First-principles data

AlMe2(OiPr) adsorbed on bare NiAl(110), coverage 1.08 per nm², intact; rev-vdW-DF2; minimum O-Al distance between adsorbate O and surface Al 1.86 Å
clean (110) surface of tungsten, bis(diethylamino)silane adsorbed on a full inhibitor layer of butanethiol (bound by BuSH → C4H9* + S* + ½ H2; 2.7 per nm²), 1.48 nm² cell; r2SCAN+rVV10; closest H···S contact, H of the molecule to S of an inhibitor 2.74 Å; height of the precursor's Si relative to the undisturbed layer's topmost non-H atom 1.0 Å; adsorbate net charge from Bader analysis 0.00 e
monoclinic HfO$_{2}$($\bar{1}$11) hydroxylated to 2.3 bridged and 2.3 terminal OH groups/nm², C atom (in C11H13Hf; bonded to H, 2 C and Hf; one of 10 alike) of the adsorbed product of the step O-H* + HfCp2Me2 → O-Hf(C5H5)2Me* + CH4, coverage 0.76 per nm²; HSE06 ΔSCF on r2SCAN+rVV10 geometries (remark: its lab check passed, but had no case like this; the product may have lower forms); C 1s core-level binding energy (CLBE, from the surface's pre-adsorption vacuum level, aligned to one measured peak) 289.73 eV
amorphous In-Zn oxide (In:Zn = 1:1), Zn atom (neighbours O at 1.92, 1.97, 2.00 and 2.18 Å; H at 1.72 Å; nearest metal Zn at 2.95 Å; 1.72 Å from the defect) at interstitial H (charge 0; as H on metal; nearest metals Zn at 1.7 Å, Zn at 1.8 Å, In at 2.4 Å, Zn at 3.2 Å and In at 3.3 Å); r2SCAN meta-GGA (remark: a learned potential made the glass; the structure isn't a minimum in HSE06; the isotropic part lacks core polarization; this form is never the stable one in HSE06); A$_{iso}$(⁶⁷Zn) -38.5 MHz; principal ⁶⁷Zn HFCC (smallest in magnitude) -27.6 MHz; principal ⁶⁷Zn HFCC (middle in magnitude) -32.3 MHz; principal value of A(⁶⁷Zn) with the largest magnitude -55.7 MHz
rutile TiO2 with 1 Al for Ti and 1 interstitial H in 8 formula units, lowest arrangement found, (101) film clamped to the lattice of IrO2, space group P1, the ideal rutile cell's axes; r2SCAN+rVV10 (remark: not checked against measurements; for one orientation of the dopants; the cell is polar, so this may be a frozen ferroelectric's response; undoped rutile TiO2 comes out much too soft; includes local shifts around the defects); ionic polarization P$_{ion}$ (nominal charges) 9.0 μC/cm²
SiO$_{2}$(101) (α-cristobalite, single SiOH: 4.9 nm⁻²), N atom (in a molecule with no bond to the surface; bonded to H and 2 C; accepting an H bond from O) of intact adsorbed HNMe2, coverage 0.61 per nm²; PBEsol ΔSCF on r2SCAN+rVV10 geometries (remark: not checked against measurements); core-level N 1s binding-energy shift (relative to N bonded to H and 2 C in gaseous HNMe2) 0.33 eV
2×1-reconstructed Si(001), otherwise H-terminated, reaction Ge2H6(g) → GeH3* + GeH3* (dissociative adsorption; GeH3 goes to the Si atom and GeH3 to the C atom) at the two atoms of one dimer (bare Si and bare C), 2.36 nm² cell; transition-state theory on RPBE//r2SCAN+rVV10 (remark: r2SCAN+rVV10 missed its lab check on barriers); base-10 logarithm of the per-site rate (s⁻¹, per free site) of barrier crossing from the gas at 1 Torr and 400 °C -5.6; base-10 logarithm of the per-site rate (s⁻¹, per free site) of barrier crossing from the gas at 1 Torr and 600 °C -3.9; base-10 logarithm of the per-site rate (s⁻¹, per free site) of barrier crossing from the gas at 1 Torr and 800 °C -2.8; base-10 logarithm of the per-site rate (s⁻¹, per free site) of barrier crossing from the gas at 1 Torr and 1000 °C -1.9
polar orthorhombic HfO$_{2}$ (space group Pca2_1) with 3.12% of the cations replaced by In and 3.12% by Nb, stress-free, one quasi-random Hf30InNbO64 cell, uniform polarization reversal with the polar and spacer layers swapping roles; DFT (PBEsol) (remark: not checked against measurements); transition-state energy for polarization switching, relative to the initial polar state 80.1 meV per formula unit; E$_{reversed}$ − E$_{initial}$ (dopants fixed in place) -0.1 meV per formula unit; P$_{s}$ along c (ΔP/2) 54.3 μC/cm²